r2SCAN run on La₃In₂Ga₃O₁₂ (space group No. 230) finished: phonon cut-off frequency ν_max = 684 cm^-1, phonon band centre = 327 cm^-1, Debye temperature ΘD based on the mean phonon frequency ⟨ω⟩ = 627 K, maximum phonon gap width Δω_max = 10 cm^-1, zero-point energy = 60.8 meV/atom, specific heat capacity at constant volume cV (T = 298 K) = 0.378 J/(g K)